Computed values

r²SCAN gives a Zn atom (bonded to 4 O; 2.56 Å from the defect) at interstitial H (charge +1; as a hydroxyl; nearest metals Ga at 2.3 Å, Zn at 2.6 Å, Zn at 2.7 Å, Ga at 2.9 Å and In at 3.1 Å) in low-density non-crystalline InGaZnO4 (mass density 5.53 g/cm³) (remark: not checked against measurements; a learned potential made the glass; without the cell's charged background, about 0.2 eV higher per unit of positive charge; with the core hole its sign may differ) an initial-state Zn 1s core-level shift (CLS) from the mean Zn binding energy in the defect-free film of -0.01 eV and an initial-state Zn 1s core-level binding energy shift relative to the same atom in the defect-free structure of 0.63 eV. r²SCAN gives a Zn atom (bonded to 4 O; 3.19 Å from the defect) at interstitial H (charge -1; as H on metal; nearest metals Zn at 1.7 Å, In at 1.9 Å, Zn at 2.3 Å, Zn at 2.9 Å and Ga at 3.1 Å) in amorphous indium gallium zinc oxide with an atomic ratio of In:Ga:Zn = 1:1:2 (remark: not checked against measurements; a learned potential made the glass; usually not the lowest form at this charge; includes a lasting rearrangement of the glass; without the cell's charged background, about 0.2 eV higher per unit of positive charge; with the core hole its sign may differ) an initial-state Zn 1s core-level shift (CLS) from the mean Zn binding energy in the defect-free film of 0.25 eV and an initial-state Zn 1s core-level binding energy shift relative to the same atom in the defect-free structure of 0.13 eV. r²SCAN predicts that a Zn atom (bonded to 4 O; 3.93 Å from the defect) at an O vacancy (charge +2; the missing O was bonded to 1 In and 3 Zn; nearest metals In at 2.1 Å, Zn at 2.3 Å, Zn at 2.7 Å, Zn at 3.1 Å and Zn at 3.2 Å) in amorphous oxide of In and Zn in the atomic ratio 1:3 (remark: not checked against measurements; a learned potential made the glass; without the cell's charged background, about 0.2 eV higher per unit of positive charge; with the core hole its sign may differ) has an initial-state Zn 1s core-level shift (CLS) from the mean Zn binding energy in the defect-free film of 0.20 eV and an initial-state Zn 1s core-level binding energy shift relative to the same atom in the defect-free structure of -0.10 eV.